Simulation summary

Formula, Space group, Functional, Remark, Energy of mixing from ZnTa2N4 and ZnNb2N4 in the Fd-3m structure [meV/atom]
rhombohedral Zn2TaNb3N8, "R-3m, no. 166", DFT-HSE06, doubtful: it includes the strain energy of another functional's geometry, -0.523